TASK on r²SCAN geometries gives Ge-doped AlSb (F-43m, 2.7×10²⁰ cm⁻³, 1.56% of Al sites substituted) (periodic dopant array, charge state q = 0, cell fixed to the undoped r2SCAN+rVV10 lattice, no SOC) (remark: not checked against measurements; one dopant per cell can't show mixed charge states) a number of free carriers per dopant in the host's bands of 0.00.
LAK on r²SCAN geometries predicts that 4H-SiC (P63mc) with Tl on 6.25% of the C sites (3.0×10²¹ cm⁻³) (periodic array of neutral dopants, site beside 4 Si (hexagonal), at the undoped r2SCAN lattice, site symmetry 3m, no spin-orbit coupling) (remark: not checked against measurements; the structure may be peculiar to so small a cell; another form is close in energy, and other methods may prefer it; one dopant per cell can't show mixed charge states) has a number of free carriers per dopant in the host's bands of 0.00.
HSE06 on r²SCAN geometries gives InGaZnO4 (space group R3m) doped with 1.4×10²¹ cm⁻³ V on 11.1% of the In sites (Ga/Zn layer-ordered crystal, periodic neutral dopants on C_s sites, pristine r2SCAN cell, no SOC) (remark: not checked against measurements; another form is close in energy, and other methods may prefer it; the relaxation didn't fully converge; one dopant per cell can't show mixed charge states) a number of free carriers per dopant in the host's bands of 0.00.
TASK on r²SCAN geometries gives 4H-SiC (P63mc) with Mn on 6.25% of the Si sites (3.0×10²¹ cm⁻³) (periodic array of neutral dopants, site beside 4 C (quasi-cubic), at the undoped r2SCAN lattice, site symmetry 3m, no spin-orbit coupling) (remark: not checked against measurements; another form is close in energy, and other methods may prefer it; one dopant per cell can't show mixed charge states) a number of free carriers per dopant in the host's bands of 0.00.
LAK on r²SCAN geometries gives Bi-substituted In2O3 (Ia-3, 3.12% of In atoms replaced, dopant density 9.5×10²⁰ cm⁻³) (uncharged dopants in a regular array, each next to 6 oxygen atoms, r2SCAN lattice as before doping, point symmetry -3 at the dopant, SOC ignored) (remark: not checked against measurements; another form is close in energy, and other methods may prefer it; one dopant per cell can't show mixed charge states) a number of free carriers per dopant in the host's bands of 0.00.
r²SCAN predicts that cubic SrTiO3 (Pm-3m) doped with Ce on 6.25% of the Ti sites (1.0×10²¹ cm⁻³) (periodically doped with neutral impurities, r2SCAN cell parameters from before doping, excluding SOC) (remark: not checked against measurements; forms that distort the whole host were lower) has a number of free carriers per dopant in the host's bands of 0.00.
TASK on r²SCAN geometries predicts that InGaZnO4 (R3m) with Pb on 11.1% of the Ga sites (1.4×10²¹ cm⁻³) (crystal with Ga and Zn in separate layers, periodic array of neutral dopants, at the undoped r2SCAN lattice, no spin-orbit coupling) (remark: not checked against measurements; one dopant per cell can't show mixed charge states) has a number of free carriers per dopant in the host's bands of 0.00.
TASK on r²SCAN geometries gives rutile GeO2 (P42/mnm) with Si on 4.17% of the Ge sites (1.5×10²¹ cm⁻³) (periodic array of neutral dopants, at the undoped r2SCAN lattice, no spin-orbit coupling) (remark: not checked against measurements) a number of free carriers per dopant in the host's bands of 0.00.